Calculated properties

We ran B3LYP-D4/C-PCM with no outer waters on [Ti(C6H5O)(OH)3(H2O)] in aqueous solution (distorted trigonal bipyramidal, singlet, ligand bound by 1 phenolic O; ligand, in any protonation state: phenolate) and found that its bond length from Ti to the ligand's phenolic O is 1.846 Å, its shortest Ti–OH bond length is 1.834 Å, its d_max(Ti–OH) is 1.851 Å and its length of the Ti–O(aqua) bond is 2.308 Å.